## monoclinic Ge2BiAsTe5 (space group No. 8)
r2SCAN meta-GGA results
remark: doubtful: the gap is so narrow that the bands may be crossed or inverted
computed direct band gap: 0.323 eV

## Zr2SnPtSe8 (space group P3m1)
DFT-LDA results
remark: doubtful: the gap is so narrow that the bands may be crossed or inverted
computed direct band gap: 0.900 eV